According to PBEsol, tetragonal (P42/nmc) HfO2 with Sc on 3.12% of the cation sites and P on 3.12% of the cation sites (stress-free, one quasi-random Hf30ScPO64 cell) (remark: not checked against measurements) has a smallest of the three pseudocubic lattice parameters of 5.046 angstrom, an intermediate edge length of the pseudocubic cell of 5.049 angstrom and a long-axis lattice parameter of the pseudocubic cell of 5.164 angstrom.